First-principles data

With HSE06, we obtain for a complex of a nitrogen dopant on an oxygen site and a nitrogen dopant on an oxygen site in rutile GeO2 in No. 136 (charge -1, spin 1/2, about C1 symmetry, nucleus: Ge with 2 N at 1.83 to 1.91 Å and 4 O at 1.89 to 2.00 Å, 1.91 Å from the atom with the most spin) (remark: the isotropic part lacks core polarization) an a_iso(⁷³Ge) of 16.7 MHz and an anisotropic ⁷³Ge hyperfine coupling constant b (A∥ = a + 2b) of 0.45 MHz.